First-principles data

LAK gives KLaO6Sn2 (P4/mmm, #123) an average electron effective mass of 0.27 m₀.
DFT (r2SCAN) gives ordered Sn0.25Ge0.25Si0.5O2 (P1, #1) (+0.75% uniaxial strain along [001]) (remark: doubtful) a hole effective mass (harmonic mean over directions) of 5.957 m₀.
PET-MAD-S 1.6 (machine-learned potential) gives ordered InAs0.625Sb0.375 (Pm, #6) an E_form of -0.30 eV/atom.
PBEsol+D3 predicts that hexagonal zinc monoselenide (-1.2% biaxial strain in the (10-10) plane) has a lowest Γ-point phonon frequency excluding acoustic modes (imaginary reported as negative) of 42.15 cm^-1.